formula	symmetry	case	method	remark	result
ordered MgSn0.5Si0.5N2	#121	-1.5% uniaxial strain along [100]	PBEsol	-	εs 9.6
SnSbO2I	#107	-	PBEsol	doubtful	mh* (harmonic average over directions) 1.011 m0
ordered YIn0.5Al0.5	#38	-	LDA	-	DOS within ~0.2 eV of EF 0.931 states/eV per atom
Hf3NbC2N2	#187	-	r2SCAN	-	calculated density 11.96 g cm⁻³; nearest-neighbor distance averaged over all atoms 2.238 Å; a-axis length 3.152 Å; unit-cell parameter c 10.98 Å; average Nb-site bond length (6 nearest neighbors) 2.234 Å
RbCa2Cl5	Immm	at 1.5 GPa	r2SCAN	-	frequency of the lowest Γ-point optical mode (negative values denote imaginary frequencies) 56.88 cm^-1; mean clamped-ion dielectric constant 2.822; orientationally averaged refractive index in the long-wavelength limit 1.680
Fe4RuIrAl6	I4/mmm	-	LDA	-	magnetization M 0.22 μ_B/atom
Fr2Na3Cl5	#12	-	PBEsol	-	εs 6.7
LaPbO2Br	#107	+1% biaxial strain in the (001) plane	mTASK	-	calculated bandgap 4.73 eV
Zr2HfNbSe8	C2/m	-	r2SCAN+rVV10	-	calculated density 6.135 g cm⁻³; nearest-neighbor distance averaged over all atoms 2.640 Å; a-axis length 12.39 Å; b lattice parameter 7.401 Å; unit-cell parameter c 8.911 Å; β (conventional cell) 134.0 deg
PtNi3Se6	#146	-	BLYP+U	-	DOS within ~0.2 eV of EF 0.579 states/eV per atom
lithium tetraselenophosphate	#31	at 1.5 GPa	HSE06	-	calculated bandgap 2.93 eV
TaPt4	I4/m	-	PBEsol	-	average volume per atom 15.3 Å³ per atom
CsLiCdSe2	I-4m2	on the lattice of CsLiCdS2	r2SCAN	-	nearest-neighbor distance averaged over all atoms 2.829 Å; average Se-site bond length (4 nearest neighbors) 2.627 Å
K3Na6As2P	#71	+3% biaxial strain in the (010) plane	PBEsol	-	energy relative to the unstrained structure 5.229 meV/atom; average in-plane stress (σxx + σyy)/2 (tensile > 0) 1.115 GPa
Sn2GeS3	#8	-	LDA	-	average volume per atom 21.8 Å³ per atom
NaGaGeBrCl5	#1	-	PBEsol	-	elastic Debye temperature θD 177.5 K
AgPd	#156	-	LDA	-	average volume per atom 15.0 Å³ per atom
ordered Zn0.25Cd0.75Te	#25	-	r2SCAN	-	average volume per atom 33.5 Å³ per atom
Sr2MnSeO6	#87	on the lattice of Sr2MnTeO6	r2SCAN	-	magnetization M 0.30 μ_B/atom
ordered Sc0.25In0.5Al0.25N	#166	-	r2SCAN	-	mh* (harmonic average over directions) 0.593 m0
TaV2C2	#166	on the lattice of HfV2C2	HSE06	-	frequency of the lowest Γ-point optical mode (negative values denote imaginary frequencies) 149.6 cm^-1
GaAlBAs3	#156	-	SOGGA11	-	G_VRH 43.58 GPa; Hill-averaged Young's modulus 112.0 GPa; C11 145.6 GPa; C12 51.60 GPa; C13 48.89 GPa
ordered SrAg3Al1.5Ga0.5	#187	-	HSE06	-	calculated bandgap 0.00 eV
SrAg2PbGe	#5	-	PET-MAD-S 1.6 (machine-learned potential)	-	average volume per atom 24.7 Å³ per atom
Zr2Ni2GaSb	#122	-	RS-DDH	-	calculated bandgap 0.67 eV
K4OBrI	I4mm	-	MGGAC	doubtful	mh* (harmonic average over directions) 1.925 m0
Mn3RuSn8	P422	-	mBEEF	doubtful: it includes the strain energy of another functional's geometry	E_f -0.07 eV atom⁻¹
H8PNF2	#216	-	LDA	-	mh* (harmonic average over directions) 2.147 m0
ordered ZnBr0.5Cl1.5	#42	-	HSE06+D3(BJ)	-	me* 0.35 m0
hexagonal trinickel nitride	-	+2.4% biaxial strain in the (10-10) plane	PBEsol+DMFT	-	max. long-lived d moment (PM state) 0.100 μ_B; largest instantaneous d-shell moment m_inst 1.075 μ_B; quasiparticle mass enhancement 1.573
Sc2InN3	#139	at 20 GPa	PBEsol	-	average volume per atom 10.7 Å³ per atom
Ti4Pt	#166	-	r2SCAN+SOC	-	DOS within ~0.2 eV of EF 1.248 states/eV per atom